Calculations on lithium orthoniobate [Pmn2_1, no. 31] with G0W0 from r2SCAN, before the exciton yield a one-shot GW bandgap before subtracting the exciton binding energy of 8.15 eV.